Q: What does r²SCAN+rVV10 give for CdHgSi2P4 [No. 82]?
A: The formation energy per atom is -0.20 eV per atom.

Q: What does DFT-r2SCAN give for SnY3 [No. 194]?
A: The largest site-resolved magnetic moment is 0.48 μB, the magnetization is 0.24 T, the Fermi-level spin polarization magnitude is 32 % and the energy of the lowest non-ferromagnetic order relative to the ferromagnetic state is 22 meV per magnetic atom.

Task: estimate the r²SCAN+rVV10 result for BeSn2N2 [P212121].
Answer: theoretical density 5.92 g/cc, energy relative to competing phases 81 meV per atom, cohesive energy 4.43 eV per atom and density of states at the Fermi level 0.03 per eV per atom

Q: What does r²SCAN+U give for HfMnLaO5 [No. 62]?
A: The cell volume per atom is 13.3 Å^3/atom.

Q: What does r²SCAN+U give for CoBaF4 [No. 36]?
A: The theoretical density is 5.04 g/cc and the energy relative to competing phases is 2 meV per atom.
Experimentally, it has a density of 4.98 g/cm³ (single crystal).

Task: estimate the DFT-r2SCAN result for Au5BO4 [No. 2].
Answer: cell volume per atom 14.7 Å^3/atom

Task: estimate the r²SCAN+rVV10 result for Bi2IrO5 [C2/m].
Answer: theoretical density 10.51 g/cc, energy relative to competing phases 89 meV per atom, cohesive energy 4.50 eV per atom and density of states at the Fermi level 0.23 per eV per atom

Task: estimate the DFT-r2SCAN result for MoLuGe [No. 129].
Answer: largest site-resolved magnetic moment 0.08 μB, magnetization 0.05 T, Fermi-level spin polarization magnitude 37 % and energy of the lowest non-ferromagnetic order relative to the ferromagnetic state 5 meV per magnetic atom

Task: estimate the DFT-r2SCAN result for Cu5TeS4 [No. 6].
Answer: magnetic moment 0.00 μ_B/atom

Q: What does DFT-r2SCAN give for MnAu5 [P-3m1]?
A: The K0 is 135 GPa.

Task: estimate the DFT-PBEsol result for SrC2 [No. 187].
Answer: magnetic moment 0.00 μ_B/atom

Q: What does DFT-r2SCAN give for TaHfLuLiO5N [No. 4]?
A: The theoretical band gap is 3.80 eV.

Q: What does r²SCAN+U give for LiNi3P2O8 [No. 2]?
A: The theoretical band gap is 0.21 eV.

Q: What does r²SCAN+U give for ScCrF5 [P21/c]?
A: The formation energy per atom is -3.58 eV per atom.

Q: What does r²SCAN+rVV10 give for In2PtTe5 [No. 51]?
A: The formation energy per atom is -0.26 eV per atom.

Q: What does DFT-HSE06 give for ZrP2O5F4 [No. 11]?
A: The theoretical Eg (direct) is 6.38 eV.

Q: What does DFT-r2SCAN give for MnCuLiSe2 [No. 156]?
A: The energy gain of the lowest magnetic state found (collinear or noncollinear) over the trial's own order is 12.2 meV per magnetic atom, the stabilisation energy of non-collinear magnetic order at fixed crystal structure is 13.2 meV per magnetic atom, the angle between the closest noncollinear magnetic moments is 120 degrees, the E(lowest collinear) − E(noncollinear) is 12.2 meV per magnetic atom, the noncoplanar energy gain ΔE vs. the lowest collinear or coplanar spin arrangement is 0.0 meV per magnetic atom and the energy of the FM state above the lowest magnetic order (collinear or noncollinear) is 119 meV per magnetic atom.

Q: What does r²SCAN+rVV10 give for 2H-NbS2 [No. 194]?
A: The cell volume per atom is 19.6 Å^3/atom.

Q: What does r²SCAN+rVV10 give for MoBiSbSe5 [No. 1]?
A: The theoretical band gap is 0.52 eV.

Task: estimate the r²SCAN+rVV10 result for VIr2O7 [No. 15].
Answer: theoretical density 8.88 g/cc, energy relative to competing phases 118 meV per atom, cohesive energy 5.36 eV per atom and density of states at the Fermi level 0.27 per eV per atom

Task: estimate the r²SCAN+rVV10 result for La2Te3 [No. 62] (no spin).
Answer: formation energy per atom -1.89 eV per atom
When La2Te3 (I-43d) is measured, the formation enthalpy is -724 kJ/mol (298 K).

Task: estimate the r²SCAN+rVV10 result for the (10-14) LaBaLiTeO6 surface [No. 146].
Answer: specific surface energy 1.08 J/m^2

Task: estimate the DFT-r2SCAN result for the (100) Li2TaO4H surface [No. 82].
Answer: specific surface energy 0.59 J/m^2

Q: What does DFT-r2SCAN give for GaGe14Bi [No. 216]?
A: The theoretical band gap is 0.00 eV.